Simulation summary

formula, system, theory, remark, harmonic wavenumber [cm-1]
α-cristobalite SiO2(101) with 4.9 single silanols per nm², "band of the O-H stretch of hydrogen-bonded OH bonded to Ge (the lower in wavenumber of 2 such; one mode per cell) at the reacting site after the step Ge-O-H* + Hf(NMe2)4 → Ge-O-Hf(NMe2)3* + HNMe2 (earlier: GeCl4 binds at O-H and loses Cl as HCl, then H2O replaces the grafted group's Cl with OH, releasing HCl (three times)), 1.6 nm² cell", rev-vdW-DF2, such values missed their lab check in r2SCAN+rVV10; the product may have lower forms, 2937